We ran PBEsol on HSE06 geometries on the B-B pair (BSi–BSi) in hafnon (hafnium(IV) silicate) (charge -1, spin 1/2, about C1 symmetry, nucleus: O with 1 B at 1.63 Å and 2 Hf at 2.31 to 2.32 Å, with the most spin) (remark: this charge is never the stable one) and found that its a_iso(¹⁷O) is -22.6 MHz, its A_dip(¹⁷O) (A∥ = A_iso + 2A_dip) is -79.5 MHz, its ¹⁷O quadrupole coupling constant is -6.46 MHz and its Voronoi spin population of the atom is 0.540 electrons.

We ran HSE06 on r²SCAN geometries on Hf on an interstitial site at the 90° Lomer dislocation in elemental silicon (Si) (#227) (Burgers vector 1/2⟨110⟩, line along ⟨110⟩, glide plane (001), core structure: 5/7 ring, one defect per 15.4 Å of line) (remark: the same calculation in r2SCAN missed its lab check; may be much too strong, as the cell's other dislocations add to the shear; the crystal between the cell's cores is strongly sheared) and found that its dislocation binding energy for a Fermi level 0.23 eV above the valence band maximum, positive if attractive is 1.38 eV and its dislocation binding energy for a Fermi level 0.93 eV above the valence band maximum, positive if attractive is 2.00 eV.

When substitutional N on the O site (NO) in rutile tin(IV) oxide (spin state with total moment 1 μB for defect charge 0 and 0 μB for defect charge -1) is calculated with DD-r²SCAN (remark: such barriers missed their lab check, and real ones can be far lower), the classical electron capture barrier at charge 0 from the configuration coordinate diagram is 0.02 eV, the Marcus barrier for conduction-band electron capture by the 0 charge state is 0.02 eV, the ΔEb for hole capture, q = -1 (classical, from potential energy curves along the configuration coordinate) is 1.16 eV and the Marcus barrier for valence-band hole capture by the -1 charge state is 1.07 eV.

When the band of the torsion of OH bonded to Si (the 3rd highest in wavenumber of 3 such; one mode per cell) at the reacting site after the step Si-O-H* + HfCl4 → Si-O-HfCl3* + HCl (earlier: SiCl4 binds at O-H and loses Cl as HCl, then H2O replaces the grafted group's Cl with OH, releasing HCl (three times)) on α-cristobalite SiO2(101) with 4.9 single silanols per nm² (1.6 nm² cell) is calculated with PBEsol (remark: not checked against measurements; the product may have lower forms; less sure, as it couples to atoms that were held), the absolute IR intensity A per cell (E-field perpendicular to the surface) is 2.1 km/mol.